First-principles data

| Crystal | Symmetry | Case | Functional | Remark | Result | experiment |
|---|---|---|---|---|---|---|
| HfZr2TiO8 | C222 | +3% biaxial strain in the (010) plane | GW (G0W0 from r2SCAN) | - | computed E_gap 4.53 eV | - |
| Na₂SnBrI₃ | I4mm | - | GW (G0W0 from r2SCAN) | - | computed E_gap 1.85 eV | - |
| Be4CdSe5 | P3m1 | - | r²SCAN | - | average electron effective mass 0.48 m₀ | - |
| PtRh₃Al | Imm2 | - | HISS | - | density of states within about 0.2 eV of the Fermi energy 0.342 states/eV per atom | - |
| Cr (chromium metal) | Im3̄m | shear strain of +4.5% between the [001] and [110] directions | DFT-LDA | - | density of states within about 0.2 eV of the Fermi energy 0.715 states/eV per atom; mean carrier speed at the Fermi energy 5.284 10⁵ m/s | - |
| YSeS | Cm | - | GGA-PBEsol | - | ε(0) 13.0 | - |
| InPbIO6 | P312 | - | GGA-PBEsol | - | average electron effective mass 0.49 m₀ | - |
| Mo₂WSi₃C₆ | P3m1 | - | r²SCAN | - | formation energy from the elements 0.09 eV atom⁻¹ | - |
| Mg₂CrTaN₄ | P2/m | uniaxial strain ∥ [100]: +1.5% | revM11 | - | magnetic moment 0.00 μB/atom | - |
| Co₂Pd₂Ni₃ | Cm | - | r²SCAN | - | density of states within about 0.2 eV of the Fermi energy 0.886 states/eV per atom; spin polarization near the Fermi level -72.30 %; largest local magnetic moment (spin contribution) 2.073 μ_B | - |
| TaW7 | P4/mmm | +2% biaxial strain in the (100) plane | GFN1-xTB (tight binding) | - | atomic volume 17.0 Å^3/atom | - |
| CrPd2Cu6 | C2/m | - | r²SCAN | - | computed E_gap 0.00 eV | - |
| ZnCuSn2O6 | R3 | - | rMS-RPBEl | - | density of states within about 0.2 eV of the Fermi energy 0.412 states/eV per atom; spin polarization near the Fermi level -100 %; largest local magnetic moment (spin contribution) 0.672 μ_B | - |
| CuNi5Al2 | I4/mmm | - | GGA-PBEsol | - | lowest zone-centre optic mode frequency (negative when imaginary) 123.7 cm-1 | - |
| CeIrAl₄Ge₂ | P4/mmm | - | r²SCAN | - | magnetic moment 0.14 μB/atom | - |
| Ti₄Mo₃ | C2/m | (100)-plane biaxial strain: -1.5% | EAM (force field) | - | atomic volume 16.4 Å^3/atom | - |
| In2SnN | P63/mmc | - | MACE-MPA-0 (machine-learned potential) | - | atomic volume 20.9 Å^3/atom | - |
| Hf₂ZrCo | Cmc2₁ | uniaxial ε_[100] = -2.4%, ε_⊥ = 0 | r²SCAN | - | density of states within about 0.2 eV of the Fermi energy 1.093 states/eV per atom; strain energy E_s 5.612 meV per atom; uniaxial stress (+ tensile, − compressive) -4.331 GPa | - |
| Li₂MnSiSe₄ | I4̄2m | (001)-plane biaxial strain: +2.25% | r²SCAN | - | magnetic moment 0.62 μB/atom | - |
| Fe7Pd2 | P-3m1 | on the lattice of Fe7Co2 | GGA-PBEsol | - | magnetic moment 2.00 μB/atom | - |
| ScAuAl | P6̄2c | - | SG4 | - | computed E_gap 0.00 eV | - |
| SnH₄ (tin tetrahydride) | I4̄3m | - | DFT-LDA | doubtful | hole effective mass m_h* harmonically averaged over directions 0.993 m₀ | - |
| palmierite-type Ba₃Nb₂O₈ | R3̄m | - | PBEsol0 | - | computed E_gap 6.73 eV | - |
| cinnabar (HgS) | P3221 | +3% shear strain between [1-100] and [11-20] | rev-vdW-DF2 | - | hole effective mass m_h* harmonically averaged over directions 0.974 m₀; strain energy E_s 0.990 meV per atom; shear stress τ 0.437 GPa | - |
| Sr₂Ti₂Sb₂OF₂ | I4/mmm | +2.25% biaxial (001) strain at constant perpendicular cell length | r²SCAN | without LO-TO splitting | top zone-centre optical mode 383 cm-1 | - |
| CH₂As₄ | P1 | - | rev-vdW-DF2 | - | formation energy from the elements 0.38 eV atom⁻¹ | - |
| AgGaS₂ (AGS) | P3m1 | uniaxial strain ∥ [112̄0]: -1.5% | DFT-LDA | - | strain energy E_s 1.114 meV per atom; uniaxial stress (+ tensile, − compressive) -1.353 GPa | - |
| HfFe₂B₂ | I4/mmm | - | PBEsol+DMFT | - | largest long-lived d-shell local moment in the paramagnetic state 0.777 μ_B; largest unscreened (instantaneous) d-shell local moment 1.881 μ_B; quasiparticle mass enhancement 1.940 | - |
| SrMn₂Al₉ | P6/mmm | - | r²SCAN | - | atomic volume 18.3 Å^3/atom | - |
| TiCo₅As | P4/mmm | - | PET-OMat-S (machine-learned potential) | - | atomic volume 12.3 Å^3/atom | - |
| HgO | P3221 | -0.75% biaxial strain in the (10-10) plane | HSE06+D3 | - | computed E_gap 2.63 eV | unstrained HgO (Pnma): band gap = 2.19 eV (photoconductivity) |
| ordered GaSe₀.₇₅S₀.₂₅ | P3m1 | - | DFT-LDA | doubtful: it includes the strain energy of another functional's geometry | formation energy from the elements -0.58 eV atom⁻¹ | - |